Simulation summary

bare Mo(110) slab, MoF6 adsorbed on a full inhibitor layer of butanethiol (bound by BuSH → C4H9S* + ½ H2; 5.9 per nm²), 1.54 nm² slab cell, gas phase at 10 Pa by transition-state theory on r2SCAN+rVV10 (remark: not checked against measurements; each molecule is taken to wait as the bound ion; the adsorbed precursor is ionized, so this holds only at about one per cell; with estimated vibrations) -> log10 of the equilibrium fractional coverage by the intact molecule, ignoring reactions (400 °C) -0.8
clean (100) surface of TiN, reaction Ru(EtCp)2 → C14H17Ru* + H* (by C-H scission, on the surface's metal atoms; Ru(EtCp)2 = bis(ethylcyclopentadienyl)ruthenium) at a full inhibitor layer of 1-octanethiol (bound by OctSH → C8H17S* + ½ H2; 5.6 per nm²), 1.78 nm² slab cell, gas phase at 10 Pa by transition-state theory on optB88-vdW//r2SCAN+rVV10 (remark: not checked against measurements; from a constrained structure, not a true saddle; its electronic state is in doubt; with estimated vibrations) -> Arrhenius activation energy of the reaction from the adsorbed state (250 °C) 7.00 eV, log10 of the rate constant of the reaction from the adsorbed state in s⁻¹ (250 °C) -53.9
bare Ru(0001), reaction RuO4 → RuO3* + O* at a full inhibitor layer of butanoic acid (bound by nPrCOOH → C4H7O2* + ½ H2; 6.3 per nm²), 1.57 nm² cell, gas at 10 Pa by transition-state theory on r2SCAN+rVV10 (remark: not checked against measurements; from a constrained structure, not a true saddle; the adsorbed precursor is ionized, so this holds only at about one per cell; the inhibitors move aside, over an unknown barrier; the rate leaves out the wait in a deeper state, so may be far too fast; the top may be a constrained point on the way into the layer; with estimated vibrations) -> log10 of the net rate per site in s⁻¹, ignoring competing reactions (150 °C) -21.2, log10 of the net rate per site in s⁻¹, ignoring competing reactions (250 °C) -17.0, log10 of the net rate per site in s⁻¹, ignoring competing reactions (350 °C) -14.2
methylated amorphous SiO2 (a model of SiOCH), with 2.8 Si-CH3 and 1.4 OH per nm², carrying the product of O-H* + Mo(C6H6)2 → O-Mo(C6H6)(C6H6·H)*, reaction Mo(C6H6)(C6H6·H)* + H2 → Mo(C6H6·H)(H2)* + C6H6 (with the co-reactant's H-H bond parted), 1.45 nm² cell, gas at 10 Pa by transition-state theory on r2SCAN+rVV10 (remark: not checked against measurements; a lower path may exist; one patch of a glass that a learned potential made; the slab may have a lower form) -> Arrhenius activation energy of the reaction from the adsorbed state (250 °C) 0.78 eV, log10 of the prefactor of the reaction from the adsorbed state in s⁻¹ (250 °C) 11.2, log10 of the rate constant of the reaction from the adsorbed state in s⁻¹ (250 °C) 3.7, log10 of the reaction probability per collision (250 °C) -9.2
bare Cu(111) slab, reaction HfCp(OMe)3 → Hf(OMe)3* + C5H5* (HfCp(OMe)3 = (cyclopentadienyl)trimethoxohafnium) at a full inhibitor layer of aniline (bound by aniline → C6H6N* + ½ H2; 5.4 per nm²), less one molecule per cell,, 1.48 nm² slab cell, gas phase at 10 Pa by transition-state theory on optB88-vdW//r2SCAN+rVV10 (remark: not checked against measurements; from a constrained structure, not a true saddle; the product can fall back, so it assumes a further step that takes 1 s; the top may be a constrained point on the way into the layer; with estimated vibrations) -> log10 of the net rate per site in s⁻¹, ignoring competing reactions (150 °C) -20.3, log10 of the net rate per site in s⁻¹, ignoring competing reactions (250 °C) -19.0, log10 of the net rate per site in s⁻¹, ignoring competing reactions (350 °C) -18.1
HfO2 (amorphous, bare surface), reaction [C2H6N]* + Ru(tmm)(CO)3 → [C2H6N]Ru(tmm)(CO)2* + CO (Ru(tmm)(CO)3 = tricarbonyl(trimethylenemethane)ruthenium) at a full inhibitor layer of (dimethylamino)trimethylsilane (bound by SiMe3(NMe2) → SiC3H9* + C2H6N*; 0.8 per nm²), simulation cell cross-section 1.19 nm² by rev-vdW-DF2//r2SCAN+rVV10 (remark: not checked against measurements; an unconfirmed saddle; one patch of a glass that a learned potential made) -> transition-state energy (relative to the separated reactants) 1.48 eV, activation barrier (from the adsorbed state) 2.33 eV
bare W(110), reaction Mo(PhEt)2 → C16H19Mo* + H* (by C-H scission; Mo(PhEt)2 = bis(ethylbenzene)molybdenum) at a full inhibitor layer of pyridine (bound by pyridine → C5H4N* + ½ H2; 4.7 per nm²), less one molecule per cell,, 1.48 nm² cell by optB88-vdW//r2SCAN+rVV10 (remark: not checked against measurements; a higher saddle may lie on the way; a spectator ligand has slipped on or left its metal; a structure isn't fully relaxed; other bonds change too; the inhibitors move aside, over an unknown barrier) -> transition-state energy (relative to the separated reactants) 0.08 eV, shift of the transition-state energy by the inhibitor (inhibited less uninhibited surface, each at its best site) 2.96 eV
amorphous Ta2O5 with 4.7 OH per nm², carrying the product of Ru(PhEt)(Et-chd) → RuC8H12* + C8H10* (and then C8H10 leaves to the gas), reaction Ru(Et-chd)* + H2 → Ru(H2)* + Et-chd (with the co-reactant's H-H bond parted), 1.27 nm² slab cell, gas phase at 10 Pa by transition-state theory on rev-vdW-DF2//r2SCAN+rVV10 (remark: not checked against measurements; a barrierless path may exist; a higher saddle may lie on the way; a lower path may exist; one patch of a glass that a learned potential made; the precursor's own reaction is doubtful; the slab has a lower form) -> log10 of the reaction probability per collision (250 °C) -15.3
hydrogen-terminated silicon (110) surface with one H atom on each topmost Si, reaction Si-H* + Hf(NEtMe)4 → Si-Hf(NEtMe)3* + HNEtMe (Hf(NEtMe)4 = tetrakis(ethylmethylamido)hafnium), simulation cell cross-section 1.25 nm² by rev-vdW-DF2//r2SCAN+rVV10 (remark: r2SCAN+rVV10 missed its lab check on barriers; a higher saddle may lie on the way; crowded by its periodic images) -> activation barrier (from the adsorbed state) 0.72 eV
amorphous Al2O3 with 7.2 OH per 100 Å² of surface, MoO2Cl2 adsorbed on a full inhibitor layer of trimethoxy(phenyl)silane (bound by SiPh(OMe)3 + H* → SiC8H11O2* + CH4O; 1.8 per nm²), less one molecule per cell,, simulation cell cross-section 1.11 nm² by optB88-vdW//r2SCAN+rVV10 (remark: not checked against measurements; includes a rearrangement of the surface; one patch of a glass that a learned potential made; the slab has a lower form) -> molecular adsorption energy (negative if bound) -1.37 eV
distorted cubic TaN(100), bare, reaction Hf(OiPr)4 → Hf(OiPr)3* + OiPr* (Hf(OiPr)4 = tetraisopropoxohafnium), simulation cell cross-section 1.54 nm² by r2SCAN+rVV10 (remark: this method missed its lab check on barriers; a structure isn't fully relaxed; the ideal slab's distortion is peculiar to this cell) -> activation barrier (from the adsorbed state) 1.85 eV, transition-state energy (relative to the separated reactants) -3.06 eV
a-MoO3 with 4.1 OH/nm² (Mo native oxide model), reaction C4H12NSi* + H2O → C4H13NOSi + H* at a full inhibitor layer of bis(dimethylamino)dimethylsilane (bound by SiMe2(NMe2)2 + H* → SiC4H12N* + C2H7N; 2.0 per nm²), 1.46 nm² slab cell, gas phase at 10 Pa by transition-state theory on r2SCAN+rVV10 (remark: this method missed its lab check on layers' densities and losses; from a constrained structure, not a true saddle; one patch of a glass that a learned potential made; with estimated vibrations) -> Arrhenius activation energy of the reaction from the adsorbed state (250 °C) 0.78 eV, log10 of the prefactor of the reaction from the adsorbed state in s⁻¹ (250 °C) 15.3, log10 of the rate constant of the reaction from the adsorbed state in s⁻¹ (250 °C) 7.8, log10 of the reaction probability per collision (250 °C) -6.0
(0001) surface of β-Si3N4 bearing 6.0 Si-H bonds and 6.0 NH groups per square nanometer, reaction N-H* + HfCp(NMe2)3 → N-Hf(C5H5)(NMe2)2* + HNMe2 (HfCp(NMe2)3 = (cyclopentadienyl)tris(dimethylamido)hafnium), 1.50 nm² slab cell, gas phase at 10 Pa by transition-state theory on ωB97M-V//r2SCAN+rVV10 (remark: r2SCAN+rVV10 missed its lab check on sticking probabilities) -> Arrhenius activation energy of the reaction from the adsorbed state (250 °C) 1.60 eV, log10 of the rate constant of the reaction from the adsorbed state in s⁻¹ (250 °C) -6.1, log10 of the reverse rate constant in s⁻¹ (250 °C) 9.5, log10 of the reaction probability per collision (250 °C) -16.9
amorphous TiO2 with 4.1 OH per nm², reaction O-H* + TiCl4 → O-TiCl3* + HCl at a full inhibitor layer of acetylacetone (enol) (bound by Hacac + OH* → C5H7O2* + H2O; 2.0 per nm²), less one molecule per cell,, 1.46 nm² cell, gas at 10 Pa by transition-state theory on optB88-vdW//r2SCAN+rVV10 (remark: not checked against measurements; one patch of a glass that a learned potential made; with estimated vibrations) -> log10 of the net rate per site in s⁻¹, ignoring competing reactions (150 °C) 4.3, log10 of the net rate per site in s⁻¹, ignoring competing reactions (250 °C) 4.1, log10 of the net rate per site in s⁻¹, ignoring competing reactions (350 °C) 3.7